{"formula": "amorphous Ga-Zn-O with Ga:Zn = 1:1", "case": "O atom (bonded to 4 Zn; 2.76 Å from the defect) at interstitial H (charge -1; as H on metal; nearest metals Zn at 1.7 Å, Zn at 1.8 Å, Ga at 2.5 Å, Zn at 3.1 Å and Ga at 3.3 Å)", "xc": "HSE06 on r2SCAN geometries", "remark": "such values missed their lab check; a learned potential made the glass; usually not the lowest form at this charge", "¹⁷O C_Q [MHz]": 1.11}
{"formula": "bare RuAl(110)", "case": "C atom (bonded to H and 2 C; one of 2 alike) of intact adsorbed Pt(MeCp)Me3, coverage 1.00 per nm²", "xc": "PBEsol ΔSCF on r2SCAN+rVV10 geometries", "remark": "not checked against measurements; partly dissociated, with a bond stretched by over 18%; at best metastable, as a reacted form is lower", "core-level C 1s binding-energy shift (relative to C bonded to H, 2 C and Pt in gaseous Pt(MeCp)Me3, 1.42, 1.43 and 2.33 Å from its heavy neighbours, after adding the adsorbate-free surface's work function) [eV]": -1.69}